Calculated properties

Crystal	Symmetry	Theory	V/N [Å^3/atom]
Sc3Hf2N4	P-3m1, #164	rev-vdW-DF2	12.9